DFT results

Crystal, Symmetry, Method, Result
TaPd6Cu3, P21/m, DFT (r2SCAN), plasma frequency 2.96 eV; root-mean-square Fermi velocity 3.52 ×10⁵ m/s; ρλ 21.8 ×10⁻¹⁶ Ω m²; min. plasma freq. 2.43 eV; ħω_p (max) 3.28 eV; resistivity–mean free path product along the best axis 18.4 ×10⁻¹⁶ Ω m²
Cs2LiNiCl6, "P-3m1, trigonal", r2SCAN+U+rVV10, plasma frequency 0.84 eV; root-mean-square Fermi velocity 1.43 ×10⁵ m/s; ρλ 105 ×10⁻¹⁶ Ω m²; min. plasma freq. 0.17 eV; ħω_p (max) 1.02 eV; resistivity–mean free path product along the best axis 71.4 ×10⁻¹⁶ Ω m²
LaAgAl6, "P4/mmm, tetragonal", DFT (r2SCAN), plasma frequency 3.77 eV; root-mean-square Fermi velocity 6.54 ×10⁵ m/s; ρλ 24.5 ×10⁻¹⁶ Ω m²; min. plasma freq. 3.01 eV; ħω_p (max) 4.11 eV; resistivity–mean free path product along the best axis 21.4 ×10⁻¹⁶ Ω m²
Ba3Ga2Al2, "Immm, orthorhombic", DFT (r2SCAN), plasma frequency 2.09 eV; root-mean-square Fermi velocity 2.66 ×10⁵ m/s; ρλ 32.3 ×10⁻¹⁶ Ω m²; min. plasma freq. 0.88 eV; ħω_p (max) 2.98 eV; resistivity–mean free path product along the best axis 15.3 ×10⁻¹⁶ Ω m²
LaYPt2, Amm2, DFT (r2SCAN), plasma frequency 4.56 eV; root-mean-square Fermi velocity 5.48 ×10⁵ m/s; ρλ 13.6 ×10⁻¹⁶ Ω m²; min. plasma freq. 3.52 eV; ħω_p (max) 5.16 eV; resistivity–mean free path product along the best axis 11.2 ×10⁻¹⁶ Ω m²
CuMnPtS4, "Imma, orthorhombic", DFT (r2SCAN), plasma frequency 0.72 eV; root-mean-square Fermi velocity 2.06 ×10⁵ m/s; ρλ 210 ×10⁻¹⁶ Ω m²; min. plasma freq. 0.54 eV; ħω_p (max) 0.95 eV; resistivity–mean free path product along the best axis 130 ×10⁻¹⁶ Ω m²
Mg4Cu2Ga3, "C2/m, monoclinic", DFT (r2SCAN), plasma frequency 5.74 eV; root-mean-square Fermi velocity 8.72 ×10⁵ m/s; ρλ 13.9 ×10⁻¹⁶ Ω m²; min. plasma freq. 5.03 eV; ħω_p (max) 6.43 eV; resistivity–mean free path product along the best axis 11.7 ×10⁻¹⁶ Ω m²
MgIn4, C2, DFT (r2SCAN), plasma frequency 6.25 eV; root-mean-square Fermi velocity 9.56 ×10⁵ m/s; ρλ 12.7 ×10⁻¹⁶ Ω m²; min. plasma freq. 5.63 eV; ħω_p (max) 6.85 eV; resistivity–mean free path product along the best axis 11.0 ×10⁻¹⁶ Ω m²
Hf2NiSi2, "C2/m, monoclinic", DFT (r2SCAN), plasma frequency 3.02 eV; root-mean-square Fermi velocity 3.06 ×10⁵ m/s; ρλ 19.4 ×10⁻¹⁶ Ω m²; min. plasma freq. 2.72 eV; ħω_p (max) 3.29 eV; resistivity–mean free path product along the best axis 17.5 ×10⁻¹⁶ Ω m²
ZrRuRhPt, "Pmmm, orthorhombic", DFT (r2SCAN), plasma frequency 5.85 eV; root-mean-square Fermi velocity 4.77 ×10⁵ m/s; ρλ 7.61 ×10⁻¹⁶ Ω m²; min. plasma freq. 5.54 eV; ħω_p (max) 6.22 eV; resistivity–mean free path product along the best axis 7.18 ×10⁻¹⁶ Ω m²
Er2FeC4, "Ibam, orthorhombic", DFT (r2SCAN), plasma frequency 0.43 eV; root-mean-square Fermi velocity 2.03 ×10⁵ m/s; ρλ 579 ×10⁻¹⁶ Ω m²; min. plasma freq. 0.34 eV; ħω_p (max) 0.56 eV; resistivity–mean free path product along the best axis 365 ×10⁻¹⁶ Ω m²
Ti2TcGa, "P4/mmm, tetragonal", DFT (r2SCAN), plasma frequency 2.91 eV; root-mean-square Fermi velocity 3.87 ×10⁵ m/s; ρλ 24.1 ×10⁻¹⁶ Ω m²; min. plasma freq. 2.76 eV; ħω_p (max) 3.20 eV; resistivity–mean free path product along the best axis 19.9 ×10⁻¹⁶ Ω m²
TiV5, C2/m, DFT (r2SCAN), plasma frequency 3.32 eV; root-mean-square Fermi velocity 2.71 ×10⁵ m/s; ρλ 13.2 ×10⁻¹⁶ Ω m²; min. plasma freq. 3.10 eV; ħω_p (max) 3.67 eV; resistivity–mean free path product along the best axis 11.3 ×10⁻¹⁶ Ω m²
LiCaGe2, "Pnma, orthorhombic", DFT (r2SCAN), plasma frequency 2.78 eV; root-mean-square Fermi velocity 4.38 ×10⁵ m/s; ρλ 29.2 ×10⁻¹⁶ Ω m²; min. plasma freq. 2.05 eV; ħω_p (max) 3.77 eV; resistivity–mean free path product along the best axis 17.5 ×10⁻¹⁶ Ω m²
Zr2Pt2Ag, P4/mbm, DFT (r2SCAN), plasma frequency 4.06 eV; root-mean-square Fermi velocity 4.10 ×10⁵ m/s; ρλ 13.3 ×10⁻¹⁶ Ω m²; min. plasma freq. 3.88 eV; ħω_p (max) 4.41 eV; resistivity–mean free path product along the best axis 12.6 ×10⁻¹⁶ Ω m²
Ta2Ru5Ge, Pbam, DFT (r2SCAN), plasma frequency 3.17 eV; root-mean-square Fermi velocity 3.31 ×10⁵ m/s; ρλ 17.3 ×10⁻¹⁶ Ω m²; min. plasma freq. 2.41 eV; ħω_p (max) 3.74 eV; resistivity–mean free path product along the best axis 11.4 ×10⁻¹⁶ Ω m²
Sc3CSe2, C2/m, DFT (r2SCAN), plasma frequency 3.31 eV; root-mean-square Fermi velocity 4.50 ×10⁵ m/s; ρλ 21.1 ×10⁻¹⁶ Ω m²; min. plasma freq. 2.39 eV; ħω_p (max) 3.74 eV; resistivity–mean free path product along the best axis 16.8 ×10⁻¹⁶ Ω m²
Fe2PtAl, "F-43m, cubic", DFT (r2SCAN), plasma frequency 5.86 eV; root-mean-square Fermi velocity 6.07 ×10⁵ m/s; ρλ 11.4 ×10⁻¹⁶ Ω m²; spin polarization of the current 87 %
Li8BaAg4, "I4/mmm, tetragonal", DFT (r2SCAN), plasma frequency 4.11 eV; root-mean-square Fermi velocity 5.97 ×10⁵ m/s; ρλ 18.4 ×10⁻¹⁶ Ω m²; min. plasma freq. 3.90 eV; ħω_p (max) 4.50 eV; resistivity–mean free path product along the best axis 15.0 ×10⁻¹⁶ Ω m²
BaIrAl9, "P63/mmc, hexagonal", DFT (r2SCAN), plasma frequency 3.51 eV; root-mean-square Fermi velocity 4.81 ×10⁵ m/s; ρλ 22.8 ×10⁻¹⁶ Ω m²; min. plasma freq. 3.49 eV; ħω_p (max) 3.55 eV; resistivity–mean free path product along the best axis 22.8 ×10⁻¹⁶ Ω m²
CaYGa, "Pnma, orthorhombic", DFT (r2SCAN), plasma frequency 0.89 eV; root-mean-square Fermi velocity 3.26 ×10⁵ m/s; ρλ 211 ×10⁻¹⁶ Ω m²; min. plasma freq. 0.74 eV; ħω_p (max) 1.03 eV; resistivity–mean free path product along the best axis 166 ×10⁻¹⁶ Ω m²
Mg2TiPd9, "P4/mmm, tetragonal", DFT (r2SCAN), plasma frequency 4.29 eV; root-mean-square Fermi velocity 3.55 ×10⁵ m/s; ρλ 11.5 ×10⁻¹⁶ Ω m²; min. plasma freq. 3.24 eV; ħω_p (max) 4.72 eV; resistivity–mean free path product along the best axis 9.97 ×10⁻¹⁶ Ω m²
Y2Ag7, "Cmcm, orthorhombic", DFT (r2SCAN), plasma frequency 3.36 eV; root-mean-square Fermi velocity 3.60 ×10⁵ m/s; ρλ 17.8 ×10⁻¹⁶ Ω m²; min. plasma freq. 2.80 eV; ħω_p (max) 3.76 eV; resistivity–mean free path product along the best axis 15.4 ×10⁻¹⁶ Ω m²
YAuZn3, "Cmcm, orthorhombic", DFT (r2SCAN), plasma frequency 5.93 eV; root-mean-square Fermi velocity 7.52 ×10⁵ m/s; ρλ 11.1 ×10⁻¹⁶ Ω m²; min. plasma freq. 5.37 eV; ħω_p (max) 6.44 eV; resistivity–mean free path product along the best axis 9.32 ×10⁻¹⁶ Ω m²